## Sr3Er2O6 (R-3c)
HSE06 results
remark: 4f moments left out
net spin moment: 0.0 μB per atom

## CsBi2GaO5 (C2/m)
r2SCAN results
mean atomic volume: 19 Å³/atom

## TiVC2 (Fd-3m)
r2SCAN results
net spin moment: 0.0 μB per atom

## KLuP2S6 (P-1)
r2SCAN results
calculated bandgap: 2.8 eV

## thorium pyrophosphate (R-3)
r2SCAN+rVV10 results
net spin moment: 0.0 μB per atom

## ZrCo4Si2 (P4_2/mnm)
r2SCAN results
E_form: -0.5 eV/atom

## iron thiogallate (P-3m1)
r2SCAN+rVV10 results
E_form: -0.7 eV/atom

## TiMn6Ir6 (Cmmm)
r2SCAN results
E_form: -0.5 eV/atom

## FeVOF5 (P21)
PBE results
E_form: -2.5 eV/atom

## MnNbBr6 (P312)
r2SCAN+U+rVV10 results
E_form: -1.1 eV/atom

## Cs4Na12Ba (P-6m2)
r2SCAN results
mean atomic volume: 55 Å³/atom

## CrNb3S6 (P6322)
PBE results
density: 4.92 g/cm3
ΔE vs. competing phases: -18 meV atom⁻¹
crystal binding energy relative to isolated atoms: 5.47 eV/atom
N(EF): 0.17 per eV per atom

## RbYTe2 (P63/mmc)
HSE06 results
calculated direct band gap: 2.92 eV

## K2PdC2 (P63/mmc)
r2SCAN results
bulk elastic modulus: 38 GPa

## UGeTe (I4/mmm)
r2SCAN results
maximum on-site magnetic moment: 2.21 μB
μ0M: 0.00 T
abs(P(EF)): 0.0 %
min(E_non-FM) − EFM: -6 meV per magnetic atom
observed: ordered moment 1.5 μB (UGeTe type, for U)

## cobalt phosphosulfide (P2_1/c)
HSE06 results
calculated bandgap: 1.3 eV
observed: CoPS (pyrite-type derivative, tetragonal): band gap 0.4 eV (298 K)